DFT results

r2SCAN-D4//PBE0-D3(BJ) run on gas-phase reaction Sn(NHMe)4 → Sn(NHMe)3 + NHMe (remark: not checked against measurements) finished: bond dissociation enthalpy at 298 K = 221.8 kJ/mol